First-principles data

| Formula | Symmetry | Case | Functional | Remark | Result |
|---|---|---|---|---|---|
| Sr₂MgBiSb | Cmc2₁ | - | r2SCAN+rVV10 | - | average Sr vibrational frequency ωav 101 1/cm; average Mg vibrational frequency ωav 209 1/cm; average Bi vibrational frequency ωav 74 1/cm; average Sb vibrational frequency ωav 97 1/cm |
| YNi₄B | P6/mmm | - | DFT (r2SCAN) | - | temperature coefficient of resistivity at room temperature 0.38 % per K; ρ(77 K) 2.6 micro-ohm cm; resistivity of a 8 nm nanowire along the most favorable of the three axes at room temperature 15 micro-ohm cm; current-weighted carrier mean free path ℓ (300 K) 9.5 nm; Drude momentum relaxation time at room temperature 20 fs; Wiedemann–Franz estimate of κe at room temperature 40 W/(m K) |
| Rb₂Cr₂O₇ | C2/c | - | DFT (r2SCAN) | - | vibrational contribution to the free energy at 50 K 67 meV/atom; vibrational contribution to the free energy at 100 K 63 meV/atom; vibrational contribution to the free energy at 200 K 46 meV/atom; vibrational contribution to the free energy at 298 K 21 meV/atom; vibrational contribution to the free energy at 600 K -91 meV/atom; vibrational contribution to the free energy at 1000 K -293 meV/atom |
| Ti₆ON₂ | P3̄1m | - | DFT (r2SCAN) | - | temperature coefficient of resistivity at room temperature 0.44 % per K; ρ(77 K) 3.3 micro-ohm cm; resistivity of a 8 nm nanowire along the most favorable of the three axes at room temperature 44 micro-ohm cm; current-weighted carrier mean free path ℓ (300 K) 3.8 nm; Drude momentum relaxation time at room temperature 11 fs; Wiedemann–Franz estimate of κe at room temperature 15 W/(m K) |
| cubic perovskite CsYbF₃ | Pm3̄m | mobile electrons | r2SCAN+SOC | The undoped crystal's own electrons and holes change the coefficient by 10 μV/K or more up to 10²⁰ per cm³ at 300 K, up to 10²⁰ at 600 K and up to 10²¹ at 900 K, and the second set's often at heavier doping and lower temperature too. Those values hang on the gap, and on giving electrons and holes the same relaxation time. r2SCAN can close a real gap. HSE06 gives these bands a gap of 1.18 eV | maximum PF/τ at room temperature 5.4 ×10¹⁰ W/(m K² s); maximum PF/τ at 600 K 5.6 ×10¹⁰ W/(m K² s); maximum PF/τ at 900 K 9.4 ×10¹⁰ W/(m K² s) |
| PdSe | P42/mbc | - | DFT (r2SCAN) | - | high-frequency dielectric constant 22.6; vibrational part of the static dielectric constant 1.91; optical index n 4.75; birefringence 0.252; electronic zero-frequency reflectivity R(0) 0.425; optical polarizability 8.42 Å³ per formula unit |
| PrPt3B | P4mm | - | hybrid DFT (HSE06) | - | ni at room temperature 2e+21 cm^-3; ni at 600 K 2e+21 cm^-3; ni at 900 K 2e+21 cm^-3 |
| Ag2MgGeS4 | I-4 | holes | HSE06+SOC | - | thermoelectric power (TEP) at room temperature with doping of 1e+18 per cubic centimetre 701 μV K⁻¹; thermoelectric power (TEP) at room temperature with doping of 1e+19 per cubic centimetre 503 μV K⁻¹; thermoelectric power (TEP) at room temperature with doping of 1e+20 per cubic centimetre 313 μV K⁻¹; thermoelectric power (TEP) at room temperature with doping of 1e+21 per cubic centimetre 143 μV K⁻¹ |
| B₆C | R3̄m | at 600 K | DFT (r2SCAN) | - | median heat-carrier MFP 67 nm; median vg of heat-carrying phonons 7.9 km/s; median τ of heat-carrying phonons 7.9 ps |
| Sr₃In₅ | Cmcm | holes | r2SCAN+SOC | The undoped crystal's own electrons and holes change the coefficient by 10 μV/K or more up to 10²¹ per cm³ at 300 K, up to 10²¹ at 600 K and up to 10²¹ at 900 K, and the second set's often at heavier doping and lower temperature too. Those values hang on the overlap, and on giving electrons and holes the same relaxation time. r2SCAN can close a real gap. HSE06 gives these bands no gap | thermoelectric power (TEP) at 600 K with doping of 1e+18 per cubic centimetre 13 μV K⁻¹; thermoelectric power (TEP) at 600 K with doping of 1e+19 per cubic centimetre 13 μV K⁻¹; thermoelectric power (TEP) at 600 K with doping of 1e+20 per cubic centimetre 12 μV K⁻¹; thermoelectric power (TEP) at 600 K with doping of 1e+21 per cubic centimetre 9 μV K⁻¹ |
| Cr2S3 | P-31c | - | DFT (r2SCAN) | - | average Cr vibrational frequency ωav 227 1/cm; average S vibrational frequency ωav 275 1/cm |
| layered perovskite K₂ZnF₄ | - | holes | HSE06+SOC | - | thermoelectric power (TEP) at 600 K with doping of 1e+18 per cubic centimetre 702 μV K⁻¹; thermoelectric power (TEP) at 600 K with doping of 1e+19 per cubic centimetre 504 μV K⁻¹; thermoelectric power (TEP) at 600 K with doping of 1e+20 per cubic centimetre 311 μV K⁻¹; thermoelectric power (TEP) at 600 K with doping of 1e+21 per cubic centimetre 162 μV K⁻¹ |